Computed values

| Compound | Symmetry | Functional | Incompressibility [GPa] |
|---|---|---|---|
| aluminum orthotantalate | I41/a | DFT-r2SCAN | 258 |
| CuErO8W2 | P-1 | DFT-r2SCAN | 103 |
| La6Sb2SnTe3 | C2/m | r²SCAN+rVV10 | 57 |
| Sc2Ir5InB2 | P4/mbm | DFT-r2SCAN | 233 |